Simulation summary

Cs2H2SSe in #2, P-1 chemical order, 100% hetero-pairs
functional: PET-OMAD-S (machine-learned potential)
polycrystalline transverse sound velocity: 1.183 km/s
Debye temperature ΘD from the average sound velocity: 125.6 K

HfZrTaNbSn2 in #39
functional: PET-OMAD-S (machine-learned potential)
polycrystalline transverse sound velocity: 1.799 km/s
Debye temperature ΘD from the average sound velocity: 220.6 K